Simulation summary

r²SCAN+rVV10 run on Ru(0001)-p(2×2)-O (θ = 1/4, hcp sites), surface Ru atom (bonded to O and 9 Ru, and to 2 C and Co of the adsorbate; 1.0 Å below the adsorbate-free surface's top heavy atom; one of 3 alike) beside intact adsorbed Co(CO)3(NO), coverage 0.99 × 10¹⁴ cm⁻² finished: internuclear distance of the ruthenium-oxygen bond = 2.05 Å, shortest Ru–Ru bond = 2.72 Å, Ru-Ru bond length (max) = 2.79 Å, Ru–C bond length to the adsorbate = 2.17 Å, Ru–Co bond length to the adsorbate = 2.60 Å